Computed values

- non-crystalline HfO₂ carrying 6.7 OH per nm² of surface, surface Hf atom (bonded to 6 O, and to O of the adsorbate; 3.3 Å below the adsorbate-free surface's top heavy atom) beside intact adsorbed Co(CO)3(NO), coverage 0.84 per nm²: PBEsol ΔSCF on r2SCAN+rVV10 geometries (remark: its lab check passed, but had no case like this; one small patch, and a learned potential made the glass; its calibration, in a metal, may not carry over; less sure, as electrons probably drifted into a level that the hole pulls down; less sure for a transition metal in a compound) core-level Hf 4f7/2 binding energy (from the vacuum level of the adsorbate-free surface, calibrated to one measured line) 20.53 eV